Q: What does r2SCAN meta-GGA give for orthorhombic ScRuGa (110) (Imma) (top layer RuGa, then Sc and, on the other side, top layer Sc, then RuGa)?
A: The mean surface energy is 1.73 J/m² and the mean tensile surface stress averaged over directions is 1.7 N/m.

Task: estimate the HSE06 hybrid DFT result for orthorhombic RuSbAs (100) (Pmn2$_{1}$) (top layer RuSbAs, then RuSbAs, from the bulk band edges).
Answer: electron affinity 4.00 eV